monoclinic Ga2O3, pair made of a Zn atom occupying a Ga lattice site and a F atom occupying an O lattice site, net charge 0, O and Ga sites with O–Ga bond lengths of 1.84–1.94 Å (×3) and 1.84–1.87 Å (×4) respectively
functional: r2SCAN
remark: such values missed their lab check
initial-state O 1s core-level binding-energy shift relative to the perfect crystal, averaged over 2 atoms 2.3 Å from the defect center: -0.54 eV
defect-induced change in the 1s binding energy of one oxygen atom 2.5 Å from the center of the defect (initial-state model, relative to the perfect crystal): -0.35 eV
initial-state O 1s core-level binding-energy shift relative to the perfect crystal, averaged over 2 atoms 3.1 Å from the defect center: 0.17 eV
initial-state O 1s core-level binding-energy shift relative to the perfect crystal, averaged over 2 atoms 3.2 Å from the defect center: 0.05 eV
defect-induced change in the 1s binding energy of one oxygen atom 3.5 Å from the center of the defect (initial-state model, relative to the perfect crystal): 0.27 eV
initial-state O 1s core-level binding-energy shift relative to the perfect crystal, averaged over 2 atoms 3.7 Å from the defect center: 0.14 eV

sinoite (Si2N2O), Sc atom occupying a Si lattice site, in the q = -1 charge state
functional: r2SCAN
remark: such values missed their lab check
defect-induced change in the 1s binding energy of one oxygen atom 1.9 Å from the center of the defect (initial-state model, relative to the perfect crystal): -1.82 eV
N 1s binding energy shift from the defect-free crystal in the initial-state approximation, for one atom 2.0 Å from the defect centre (lower value of 2 site types at this distance): -1.82 eV
average initial-state N 1s core-level shift (CLS, binding-energy scale) from pristine bulk for 2 atoms in the shell 2.0 Å from the defect center, higher in value of the shell's 2 environments: -1.69 eV
defect-induced change in the 1s binding energy of one nitrogen atom 3.1 Å from the center of the defect (initial-state model, relative to the perfect crystal): -0.52 eV
defect-induced change in the 1s binding energy of one nitrogen atom 3.2 Å from the center of the defect (initial-state model, relative to the perfect crystal): -0.59 eV
defect-induced change in the 1s binding energy of one oxygen atom 3.4 Å from the center of the defect (initial-state model, relative to the perfect crystal): -0.61 eV

ordered Hf0.5Zr0.5O2 (Pc, #7), pair made of an O vacancy and a La atom occupying a Zr lattice site, polar orthorhombic polymorph, (001) planes occupied alternately by hafnium and zirconium, defect of net charge +1 at the oxygen position 2.04 to 2.16 Å from 2 Zr and 2.13 Å from 1 Hf
functional: r2SCAN
remark: such values missed their lab check
O 1s binding energy shift from the defect-free crystal in the initial-state approximation, for one atom 3.0 Å from the defect centre (lower value of 2 site types at this distance): -0.24 eV
O 1s BE shift vs. defect-free bulk in the initial-state approximation (single atom 3.0 Å from the defect centre, higher-valued of 2 environments at this distance): 0.26 eV
defect-induced change in the 1s binding energy of one oxygen atom 3.1 Å from the center of the defect (initial-state model, relative to the perfect crystal): 0.63 eV
defect-induced change in the 1s binding energy of one oxygen atom 3.2 Å from the center of the defect (initial-state model, relative to the perfect crystal): 0.30 eV
defect-induced change in the 1s binding energy of one oxygen atom 3.3 Å from the center of the defect (initial-state model, relative to the perfect crystal): -0.01 eV
defect-induced change in the 1s binding energy of one oxygen atom 3.4 Å from the center of the defect (initial-state model, relative to the perfect crystal): 0.15 eV

zircon-type ZrSiO4, pair made of an O vacancy and a N atom occupying an O lattice site, in the q = +3 charge state
functional: r2SCAN
remark: such values missed their lab check
O 1s BE shift vs. defect-free bulk in the initial-state approximation (single atom 3.2 Å from the defect centre, higher-valued of 2 environments at this distance): 1.21 eV
defect-induced change in the 1s binding energy of one oxygen atom 3.3 Å from the center of the defect (initial-state model, relative to the perfect crystal): 1.03 eV
defect-induced change in the 2p binding energy of one silicon atom 3.5 Å from the center of the defect (initial-state model, relative to the perfect crystal): 1.24 eV
defect-induced change in the 2p binding energy of one silicon atom 3.6 Å from the center of the defect (initial-state model, relative to the perfect crystal): 1.08 eV
defect-induced change in the 1s binding energy of one oxygen atom 3.7 Å from the center of the defect (initial-state model, relative to the perfect crystal): 0.53 eV
defect-induced change in the 1s binding energy of one oxygen atom 3.8 Å from the center of the defect (initial-state model, relative to the perfect crystal): 0.53 eV

rhombohedral AlLaO3, pair made of H at an interstitial site and a Mg atom occupying an Al lattice site, in the q = 0 charge state
functional: r2SCAN
remark: such values missed their lab check
defect-induced change in the 1s binding energy of one oxygen atom 3.3 Å from the center of the defect (initial-state model, relative to the perfect crystal): 0.01 eV
defect-induced change in the 1s binding energy of one oxygen atom 3.6 Å from the center of the defect (initial-state model, relative to the perfect crystal): 0.00 eV
defect-induced change in the 1s binding energy of one oxygen atom 3.7 Å from the center of the defect (initial-state model, relative to the perfect crystal): -0.01 eV

corundum (Al2O3), pair made of a Zr atom occupying an Al lattice site and a Ge atom occupying an Al lattice site, in the q = 0 charge state
functional: r2SCAN
remark: such values missed their lab check
initial-state O 1s core-level binding-energy shift relative to the perfect crystal, averaged over 3 atoms 1.9 Å from the defect center: -0.61 eV
initial-state O 1s core-level binding-energy shift relative to the perfect crystal, averaged over 3 atoms 2.6 Å from the defect center: 0.68 eV
initial-state O 1s core-level binding-energy shift relative to the perfect crystal, averaged over 3 atoms 3.0 Å from the defect center: -0.16 eV

bixbyite Y2O3, Bi atom occupying an Y lattice site, defect charge -2, Y site with CN = 6, host d(Y–O) = 2.25–2.33 Å
functional: r2SCAN
remark: such values missed their lab check
defect-induced change in the 1s binding energy of one oxygen atom 3.7 Å from the center of the defect (initial-state model, relative to the perfect crystal): -0.48 eV
defect-induced change in the 1s binding energy of one oxygen atom 3.9 Å from the center of the defect (initial-state model, relative to the perfect crystal): -0.58 eV

m-HfO2, pair made of a Sn atom occupying a Hf lattice site and a S atom occupying an O lattice site, defect charge 0, O site with CN = 3, host d(O–Hf) = 2.04–2.14 Å
functional: r2SCAN
remark: such values missed their lab check
defect-induced change in the 1s binding energy of one oxygen atom 2.2 Å from the center of the defect (initial-state model, relative to the perfect crystal): -0.14 eV
defect-induced change in the 1s binding energy of one oxygen atom 2.3 Å from the center of the defect (initial-state model, relative to the perfect crystal): -0.09 eV
defect-induced change in the 1s binding energy of one oxygen atom 2.4 Å from the center of the defect (initial-state model, relative to the perfect crystal): 0.22 eV
defect-induced change in the 1s binding energy of one oxygen atom 2.5 Å from the center of the defect (initial-state model, relative to the perfect crystal): -0.56 eV
defect-induced change in the 1s binding energy of one oxygen atom 2.8 Å from the center of the defect (initial-state model, relative to the perfect crystal): 0.37 eV
defect-induced change in the 1s binding energy of one oxygen atom 3.1 Å from the center of the defect (initial-state model, relative to the perfect crystal): 0.44 eV